DFT results

ZrIrSi (zirconium iridium silicide) (Pnma) | PBEsol+SOC | phonon energy at which the cumulative resistivity at 77 K reaches 50% of its total: 14 meV
Tm-Zn compound TmZn$_{12}$ (I4/mmm) | DFT-r2SCAN | phonon energy at which the cumulative resistivity at 77 K reaches 50% of its total: 10 meV
Pd$_5$Se$_4$ (palladium selenide) (P2$_1$/c) | DFT-PBEsol | phonon energy at which the cumulative resistivity at 77 K reaches 50% of its total: 10 meV
Ba-Pd-Sn compound BaPdSn$_3$ (I4mm) | PBEsol+SOC | phonon energy at which the cumulative resistivity at 77 K reaches 50% of its total: 9.4 meV